W substituting for Hf in HfTe5 (Cmcm) (1 in 6) was studied in MACE-MPA-0 (machine-learned potential) (remark: doubtful: it includes the strain energy of another functional's geometry), where its ΔE_sub equals 3.15 eV.
Within TASK, a Sb substitutional on S (site 2 of 3) in BeCrS7Y3 (P6_3) (1/14 substitution) (remark: not the ground state) is found to have a calculated energy gap between occupied and unoccupied states of 0.347 eV.
Within DFT-LDA, a Mg substitutional on Si in CdI2-type silicon disulfide (P-3m1) (x_Mg = 4.17%) is found to have a calculated widest gap in the density of states around EF of 0.952 eV and a calculated energy gap between occupied and unoccupied states of 0.000 eV.
Within r2SCAN meta-GGA, Co2CrZn2 (I4/mmm) is found to have a unit cell dimension a of 2.585 Å and a lattice parameter c of 17.28 Å.
the Co4Ni (110) surface (I4/m) (t_film = 7.7 Å) was studied in r2SCAN meta-GGA, where its density of states N(E) averaged over approximately EF ± 0.2 eV equals 0.740 states/eV per atom, its near-EF spin polarization equals -65.23 % and its highest spin moment of any atom equals 2.121 μB.
Al3Ni2Rh (P4/mmm) was studied in DFT (PBEsol), where its lowest q = 0 optical phonon frequency ν_opt (minus sign if imaginary) equals 129.5 cm^-1.
Within DFT (PBEsol), Al7IrPd8 (P1) (two widely spaced dopants) (remark: doubtful: the average over energy may be far from the value at the Fermi level itself, and can even change the other way) is found to have a density of states N(E) averaged over approximately EF ± 0.4 eV of 0.409 states/eV per atom.
The (100) surface of Mg4Ag3 (I4/mmm) (5.0 Å film) was studied in r2SCAN meta-GGA (remark: doubtful), where its density of states N(E) averaged over approximately EF ± 0.2 eV equals 0.357 states/eV per atom.
A neutral vacant Nb site in Co3IrNb2 (P6_3/mmc) (36-atom supercell) was studied in r2SCAN meta-GGA (remark: doubtful: the cells may be in different spin or electronic states, so their differences needn't come from the stated change), where its mean outward relaxation of the nearest neighbours around the defect equals -0.047 Å and its maximum displacement of a host atom from its unrelaxed position equals 0.212 Å.
S substituting for Te (next to 1 Ga and 2 In) in InGa7Te2Se6 (P1) (1 in 4) was studied in HSE06+D3(BJ) (remark: doubtful: it includes the strain energy of another functional's geometry), where its ΔE_sub equals -1.10 eV.
A neutral vacant Ru site (site 1 of 3) in CoGa4La2Ru3 (P-4m2) (relative to the pure elements, supercell of 30 atoms) was studied in vdW-DF3-opt1 (remark: doubtful: it includes the strain energy of another functional's geometry), where its formation energy equals 0.28 eV.
The (001) surface of FeB4 (Pnnm) (6.0 Å film) was studied in r2SCAN meta-GGA (remark: doubtful), where its work function equals 5.29 eV.